Within a mean-field microkinetic model on rev-vdW-DF2 (worse than guessing on published processes), thermal ALD of NiSi on Ni/Si-terminated NiSi(010) (axes b < a < c) from Ni(iPr-amd)2, then SiHCl3, then H2 (doses: 10 Pa for 2 s then 100 Pa for 10 s then 100 Pa for 10 s, with 5 s purges, iPr-amd: N,N'-diisopropylacetamidinate) (remark: this model missed its lab check; growth from the precursor alone may be false; the precursor already loosens a ligand as it lands; the model has no sink for the precursor's carbon, so any that stays limits growth; some by-products' volatility is assumed; saturation is unsure, as dense layers rebuild the surface; no growth of NiSi, with solid Si3N4 favoured; that may be false, as this functional puts deposition too far uphill; the cycles swing, perhaps falsely, and their mean is taken) is found to have a net Ni growth per cycle at 200 °C of 0.0081 atoms/nm² and a net Si growth per cycle at 200 °C of 0.00 atoms/nm².
Within a mean-field microkinetic model on RPBE//rev-vdW-DF2 (worse than guessing on published processes), thermal atomic layer deposition of Ni on Ni(111) from Ni(CO)4 and NH3, with Ni(CO)4 dosed first (doses: 10 Pa for 2 s then 100 Pa for 10 s, with 5 s purges) (remark: this model missed its lab check; the model has no sink for the precursor's carbon, so any that stays limits growth; saturation is unsure, as dense layers rebuild the surface; unlimited, CVD-like growth from an endless supply of gas) is found to have a net Ni growth per cycle at 100 °C of 740 atoms/nm², a net Ni growth per cycle at 200 °C of 80000 atoms/nm², a net Ni growth per cycle at 300 °C of 170000 atoms/nm² and a net Ni growth per cycle at 400 °C of 160000 atoms/nm².
thermal ALD of Ni2Si on Ni-terminated δ-Ni2Si(100) (axes b < a < c) from NiCp(NO), then Si2H6 (doses: 10 Pa for 2 s then 100 Pa for 10 s, with 5 s purges) was studied in a mean-field microkinetic model on r2SCAN+rVV10//rev-vdW-DF2 (worse than guessing on published processes) (remark: this model missed its lab check; the precursor already loosens a ligand as it lands; the model has no sink for the precursor's carbon, so any that stays limits growth; saturation is unsure, as dense layers rebuild the surface; self-limited growth, off the film's composition), where its net Ni growth per cycle at 200 °C equals 6.8 atoms/nm² and its net Si growth per cycle at 200 °C equals 14 atoms/nm².